Simulation summary

| Formula | Space group | System | Theory | Remark | Result |
|---|---|---|---|---|---|
| Bi₂Zn₃Sr₃Na₃As | #44 | - | DFT-PBEsol | - | formation energy from the elements -0.42 eV/atom |
| Sn2GeSi | P3m1 | - | DFT-PBEsol | - | formation energy from the elements 0.12 eV/atom |
| Pt | #225 | +2.25% biaxial strain in (111), no Poisson relaxation | r2SCAN+SOC | - | (ρλ)_ab 4.878 10⁻¹⁶ Ω m²; c-axis resistivity scaling figure of merit (ρ_0λ) 4.250 10⁻¹⁶ Ω m²; elastic strain energy 25.77 meV per atom; average in-plane stress (tensile positive) 11.19 GPa |
| Mo₂WTaAs₄ | #25 | same cell size and shape as TaWMo₂P₄ | r2SCAN+D3(BJ)-ATM | - | mean density of states in a window of roughly ±0.2 eV centred on E_F 0.421 states/eV per atom |
| AlB3P3As | Pm | - | DFT-r2SCAN | - | hole eff. mass (directional harmonic avg.) 0.355 m0 |
| AlCu | #51 | same cell size and shape as AgAl | SOGGA | - | mean density of states in a window of roughly ±0.4 eV centred on E_F 0.287 states/eV per atom; highest phonon frequency at q = 0 for the cell used in the calculation 197.0 cm⁻¹ |
| CsKPdC2 | P3m1 | - | EV93 | doubtful | hole eff. mass (directional harmonic avg.) 0.715 m0 |
| KBrCl₂ | #166 | - | DFT (LDA) | - | hole eff. mass (directional harmonic avg.) 1.366 m0; Voigt–Reuss–Hill shear modulus 6.74 GPa; Young's modulus (Voigt–Reuss–Hill average) 18.25 GPa; c11 30.72 GPa; c12 19.11 GPa |
| Ti2WAl3 | Cmmm | - | DFT-r2SCAN | - | lowest zone-center optical phonon frequency (negative if imaginary) 182.3 cm⁻¹ |
| Hg₂Mg₂Se₃Te | #156 | - | DFT-r2SCAN | - | lowest zone-center optical phonon frequency (negative if imaginary) 18.24 cm⁻¹ |
| CdMgSTe | #160 | - | PET-OMAD-S (machine-learned potential) | without LO-TO splitting | maximum zone-center phonon frequency (no LO-TO splitting) 272 cm⁻¹ |
| Cu₃CaSi | #107 | same cell size and shape as CaPt₃Si | HISS | - | computed bandgap energy 0.00 eV |
| ZnRh₃ | #221 | - | vdW-DF2 | - | formation energy from the elements -0.15 eV/atom |
| Sc₃AsS₂ | #164 | - | PET-OMat-S (machine-learned potential) | - | lowest zone-center optical phonon frequency (negative if imaginary) 129.8 cm⁻¹ |
| Gd3HfO | P-4m2 | - | DFT-HSE06 | - | computed bandgap energy 0.00 eV |
| YP5 | P21/m | +1.6% uniaxial strain along [010] | DFT-r2SCAN | - | volume 20.6 Å³ per atom |
| Ti₆C | #162 | - | GFN1-xTB (tight binding) | without LO-TO splitting | maximum zone-center phonon frequency (no LO-TO splitting) 448 cm⁻¹ |
| Al₂CaBa₂As₄ | #12 | - | DFT (LDA) | - | volume 25.4 Å³ per atom |
| In₂Zn₂MgO₆ | #160 | -1% (112̄0) biaxial strain | DFT-PBEsol | doubtful | static dielectric constant ε_0 13.3 |
| PbZn4Te5 | Imm2 | - | DFT-r2SCAN | - | computed minimum direct band gap 1.892 eV |
| BeCN₂ | #122 | - | DFT-r2SCAN | - | formation energy from the elements -0.56 eV/atom |
| beta-InSe | #194 | uniaxial strain ∥ [11̄00]: +2% | r2SCAN+D3(BJ) | - | lowest zone-center optical phonon frequency (negative if imaginary) 15.88 cm⁻¹ |
| Ga₂FeSe₄ | #82 | - | DFT-r2SCAN | doubtful: it includes the strain energy of another functional's geometry | formation energy from the elements -0.59 eV/atom |
| Cu₄TiMg | #65 | - | PET-OMAD-S (machine-learned potential) | - | Voigt–Reuss–Hill shear modulus 50.61 GPa; Young's modulus (Voigt–Reuss–Hill average) 133.0 GPa; Hill-averaged Poisson ratio 0.314; isotropic aggregate V_P 5.207 km/s; aggregate shear-wave velocity V_S 2.711 km/s; Θ_D (elastic) 383.0 K |